Calculations on Ni2SnSb [P-6m2] (+2.4% biaxial strain in the (0001) plane) with GGA-PBEsol yield a phonon-induced electrical resistivity parallel to the basal plane at 300 K of 5.875 μΩ-cm, a phonon resistivity ρph parallel to c at T = 300 K of 15.82 μΩ-cm, a λ of 0.252 and an electronic mean free path at T = 300 K of 13.73 nm.